Task: estimate the r2SCAN result for Fe₂Rh₆Pd [C2/m, No. 12].
Answer: bulk resistivity times mean free path along the axis where the product is largest 17.6 ×10⁻¹⁶ Ω m²

Q: What does r2SCAN give for Ba₂NF [P3̄m1, No. 164]?
A: The second-order elastic constant C11 is 86.1 GPa, the second-order elastic constant C12 is 48.0 GPa, the second-order elastic constant C13 is 21.6 GPa, the second-order elastic constant C33 is 102 GPa, the second-order elastic constant C44 is 17.2 GPa and the second-order elastic constant C14 is 2.7 GPa.

Q: What does r2SCAN give for MnScInS₃ [Cmcm, No. 63]?
A: The main component Vzz of the EFG tensor at Mn is -7.10 ×10²¹ V/m², the asymmetry parameter of the electric field gradient at Mn is 0.04, the modulus of the manganese nuclear quadrupole coupling e²Qq/h is 56.7 MHz, the highest zero-field quadrupole resonance frequency of the Mn nuclei is 17.0 MHz, the main component Vzz of the EFG tensor at Sc is 2.67 ×10²¹ V/m² and the asymmetry parameter of the electric field gradient at Sc is 0.20.

Q: What does r2SCAN give for Sr2PtSn [P21/m]?
A: The formation energy per atom is -0.81 eV/atom.